{"compound": "polar orthorhombic (Pca21) Hf0.5Zr0.5O2 with Ge on 9.38% of the cation sites", "system": "stress-free, one quasi-random Zr15Hf14Ge3O64 cell, single domain, axis 1 the long one and 3 along the polarization as counted from fluorite", "method": "hybrid DFT (HSE06)", "remark": "not checked against measurements; the polar phase is strongly distorted", "elastic constant C11 [GPa]": 204, "elastic constant C22 [GPa]": 384, "elastic constant C33 [GPa]": 370, "elastic constant C23 [GPa]": 131, "elastic constant C13 [GPa]": 41, "elastic constant C12 [GPa]": 94}
{"compound": "zircon-type ZrSiO4", "system": "interstitial As (As_i) diffusion, path: the lowest for long-range travel along one line, charge -1", "method": "hybrid DFT (HSE06)", "remark": "a rival form or path lies close; not checked against measurements", "migration volume (positive if pressure raises the barrier) [Å³]": 2.7, "slope of the migration barrier with tensile biaxial strain in the (001) plane [meV/%]": -88, "slope of the migration barrier with tensile strain under uniaxial stress along [100] [meV/%]": -42}
{"compound": "SnO2 (rutile) (221)[1-10] STGB", "method": "DFT (r2SCAN)", "remark": "from thin grains and few k-points, so it can be tenths of an eV off; the two grains' band edges are offset, which narrows the gap", "highest occupied level relative to the bulk valence band maximum [eV]": 0.23, "lowest empty level relative to the bulk conduction band minimum [eV]": -0.11}
{"compound": "amorphous multicomponent oxide with In, Ga and Zn cations in a mole ratio of 4:2:3", "system": "Zn atom (bonded to 4 O at 1.88 to 1.99 Å), pristine structure from quench run 4", "method": "HSE06 on r2SCAN geometries", "remark": "such values missed their lab check; a learned potential made the glass", "quadrupole coupling C_Q of ⁶⁷Zn [MHz]": -24.5}
{"compound": "InGaZnO4 (amorphous, low density, 5.53 g/cm³)", "system": "O atom (bonded to 1 Ga and 3 Zn at 1.88 to 2.07 Å), pristine structure from quench run 4", "method": "r2SCAN with semicore states", "remark": "such values missed their lab check; a learned potential made the glass", "quadrupole coupling C_Q of ¹⁷O [MHz]": -2.61}
{"compound": "lead zirconate titanate 50/50 (Pb2ZrTiO6)", "space_group": "R3m, #160", "system": "La at the Pb position, 3a site, CN = 9 (O), d_avg = 2.77 Å", "method": "DFT (r2SCAN)", "distance from the La atom to its nearest neighbour, O (charge +1) [Å]": 2.51, "displacement of the La atom from the lattice site (charge +1) [Å]": 0.09}
{"compound": "freestanding (011)-oriented monoclinic ZrO2 (P21/c) thin film with a thickness of 8 cation layers", "system": "in-plane lattice constants optimized, areas taken before relaxation, unpassivated", "method": "r2SCAN+rVV10", "remark": "not checked against measurements", "effective coordination number in cation layer 1 (counted from the surface, mean of both faces)": 5.3, "effective coordination number in cation layer 2 (counted from the surface, mean of both faces)": 6.3, "effective coordination number in cation layer 3 (counted from the surface, mean of both faces)": 6.8, "effective coordination number in cation layer 4 (counted from the surface, mean of both faces)": 6.8}
{"compound": "complex formation equilibrium CH4N2O + [Cu(H2O)6]²⁺ ⇌ [Cu(CH4N2O)(H2O)5]²⁺ + H2O in aqueous medium", "system": "ligand, in any protonation state: urea", "method": "ωB97M-V/SMD//B3LYP-D4 with no outer waters", "remark": "this method missed its lab check; the method's mean absolute error on like measurements is 8.1 log units", "log10 of the binding constant at 25 °C": 2.5, "standard Gibbs energy of reaction at 25 °C [kJ/mol]": -14.2}
{"compound": "c-elemental silicon", "system": "substitutional S complexed with Ni in an interstitial position, total magnetic moment 0 μB for q = 0 and 1 μB for q = -1, metastable configuration at q = 0", "method": "hybrid DFT (HSE06)", "remark": "it has rearranged away from the named sites; such values missed their lab check", "emission width at 0 K (electron capture at charge 0) [eV]": 0.11, "emission width at 0 K (hole capture at charge -1) [eV]": 0.11}
{"compound": "gas-phase dissociation PCl2(NEtMe) → PCl2 + NEtMe", "method": "B2GP-PLYP-D3(BJ)//ωB97X-D3(BJ)", "remark": "not checked against measurements", "bond dissociation energy at 0 K [eV]": 3.08}
{"compound": "bare C54-phase TiSi2(001)", "system": "MoCl5 adsorbed on a full inhibitor layer of trimethoxy(propyl)silane (bound by Si(nPr)(OMe)3 → SiC5H13O2* + CH3O*; 1.3 per nm²), 1.57 nm² periodic slab model", "method": "r2SCAN+rVV10", "remark": "not checked against measurements; includes a rearrangement of the surface; the inhibitors move aside, over an unknown barrier; the slab has a lower form", "molecular adsorption energy (negative if bound) [eV]": -5.31}
{"compound": "an isolated pair of neutral W and Ir atoms", "system": "lowest electronic state found, head-on collision, by centre-of-mass energy", "method": "scalar-relativistic LDA", "remark": "not checked against measurements", "distance of closest approach (at 300 eV) [Å]": 0.987, "distance of closest approach (at 1000 eV) [Å]": 0.764, "distance of closest approach (at 3000 eV) [Å]": 0.581}
{"compound": "reaction CH3C(CH3)O(a) → CH3CCH3(a) + O(a) on Al-terminated γ-TiAl(110)", "method": "harmonic transition-state theory on optB88-vdW//rev-vdW-DF2", "remark": "the same calculation in rev-vdW-DF2 missed its lab check on barriers", "log10 of the forward rate constant in s⁻¹ (200 °C)": 11.9, "log10 of the forward rate constant in s⁻¹ (300 °C)": 12.2, "log10 of the forward rate constant in s⁻¹ (400 °C)": 12.4, "log10 of the reaction probability per collision from the gas (300 °C)": 0.0}
{"compound": "model SiOCH: methylated a-SiO2, 2.8 Si-CH3 nm⁻², 1.4 OH nm⁻²", "system": "reaction OH* + CF3COOH → O2CCF3* + H2O, 1.45 nm² periodic slab, gas held at 10 Pa", "method": "transition-state theory on optB88-vdW//r2SCAN+rVV10", "remark": "r2SCAN+rVV10 missed its lab check on sticking probabilities; one patch of a glass that a learned potential made; the slab may have a lower form", "log10 of the net rate per site in s⁻¹, ignoring competing reactions (150 °C)": -3.9, "log10 of the net rate per site in s⁻¹, ignoring competing reactions (250 °C)": -3.4, "log10 of the net rate per site in s⁻¹, ignoring competing reactions (350 °C)": -3.1, "log10 of the net rate per site in s⁻¹, ignoring competing reactions (450 °C)": -2.8}
{"compound": "oxidation by aqueous H2O2 of the Si–Si bond in silicon modeled as a SiH(OH)2–SiH3 cluster", "system": "with 3 extra water molecules treated explicitly, 1 mol L⁻¹ etchant, oxidation via a multistep mechanism", "method": "ωB97M-V/C-PCM//B3LYP-D4", "remark": "this method missed its lab check", "Gibbs energy of the reactant complex relative to the separated reactants (25 °C) [kJ/mol]": 20.3, "Gibbs energy of the first transition state relative to the separated reactants (Si-O forms and 3 H transfers, 25 °C) [kJ/mol]": 82.8, "Gibbs energy of the intermediate relative to the separated reactants (adduct, 25 °C) [kJ/mol]": 41.5, "Gibbs energy of the second transition state relative to the separated reactants (Si-O forms, Si-Si breaks, O-O breaks and 2 H transfers, 25 °C) [kJ/mol]": 93.9, "Gibbs energy of the product complex relative to the separated reactants (25 °C) [kJ/mol]": -541.7}
{"compound": "reaction [ZnF2(H2O)4] (octahedral, singlet) → [ZnF2(H2O)3] (trigonal bipyramidal, singlet) in water", "system": "balanced with H2O(l)", "method": "r2SCAN-D4/SMD//B3LYP-D4 with no outer waters", "remark": "not checked against measurements", "standard Gibbs energy change at 25 °C [kJ/mol]": -2.1}
{"compound": "reaction Ru(C2H5)Cp(CO)2* → Ru(CH3CH)Cp(CO)2* + H* on Ru(0001) precovered with 1.3 (Cp) per nm²", "system": "periodic surface cell of 1.59 square nanometres", "method": "harmonic transition-state theory on rev-vdW-DF2", "remark": "this method missed its lab check on clean surfaces' barriers; may be too fast, as any rise to the separated fragments isn't counted", "log10 of the forward rate constant in s⁻¹ (200 °C)": 11.1, "log10 of the forward rate constant in s⁻¹ (300 °C)": 11.4, "log10 of the forward rate constant in s⁻¹ (400 °C)": 11.6, "log10 of the reaction probability per collision from the gas (300 °C, if the layer doesn't block it)": 0.0}
{"compound": "perovskite SrTiO3 with 1 Ba for Sr in 4 formula units", "system": "(001) film at +1% biaxial strain, space group Pmm2, pseudocubic axes a ≤ b", "method": "DFT-PBEsol", "remark": "not checked against measurements; for one orientation of the dopants; its symmetry isn't settled; omits the quantum motion that keeps real SrTiO3 non-polar; includes local shifts around the defects", "mean polar displacement of Ti along a [Å]": 0.103, "mean polar displacement of Ti along b [Å]": 0.103, "mean polar displacement of Ti along c [Å]": 0.000}
{"compound": "HfSb", "space_group": "P213, #198", "system": "relaxed using the r2SCAN functional", "method": "DFT (r2SCAN)", "mean Fermi velocity [×10⁵ m/s]": 6.26}
{"compound": "amorphous Ga-Zn oxide (Ga:Zn = 1:1)", "system": "O atom (bonded to 2 Ga and 1 Zn; 3.20 Å from the defect) at interstitial H (charge -1; as H on metal; nearest metals Zn at 1.7 Å, Zn at 1.9 Å, Zn at 2.3 Å, Zn at 2.8 Å and Zn at 3.0 Å)", "method": "DFT (r2SCAN)", "remark": "such values missed their lab check; a learned potential made the glass; usually not the lowest form at this charge; includes a lasting rearrangement of the glass; the sign means little, as η is near 1", "quadrupole coupling C_Q of ¹⁷O [MHz]": 4.76, "field-gradient asymmetry η": 0.90}
{"compound": "polar orthorhombic (Pca21) HfO2 with Zr on 50% of the cation sites, with the dopants filling adjacent cation planes in turn, normal to the polar phase's c axis", "system": "stress-free, Hf16Zr16O64 cell, uniform polarization reversal with the polar and spacer layers swapping roles", "method": "r2SCAN+rVV10", "remark": "not checked against measurements; another path to the same state is lower", "switching barrier [meV per formula unit]": 95.7}
{"compound": "gas-phase reaction Bi(NMe2)3 + NH3 → Bi(NH2)(NMe2)2 + HNMe2", "method": "r2SCAN-D4//PBE0-D3(BJ)", "remark": "not checked against measurements; the barrier from the reactants' complex may be much higher", "activation enthalpy at 298 K (one step, from separated reactants) [kJ/mol]": 39.6}
{"compound": "(Al, F) co-doped anatase TiO2 (2 Al_Ti + 2 F_O in 8 f.u.)", "system": "lowest-energy config. found, stress σ = 0, s.g. P2221, ideal anatase axes a ≤ b", "method": "DFT-PBEsol", "remark": "not checked against measurements", "lattice constant a [Å]": 3.734, "lattice constant b [Å]": 3.734, "lattice constant c [Å]": 9.564, "volume per formula unit [Å³]": 33.35}
{"compound": "monoclinic P21/c ZrO2 co-doped with In (3.12%) and Nb (3.12%) on the cation sublattice", "system": "cell and ions relaxed to zero stress, single Zr30InNbO64 SQS cell", "method": "DFT (LDA)", "remark": "not checked against measurements", "shortest edge of the pseudocubic cell [Å]": 5.080, "middle edge of the pseudocubic cell [Å]": 5.178, "longest edge of the pseudocubic cell [Å]": 5.237}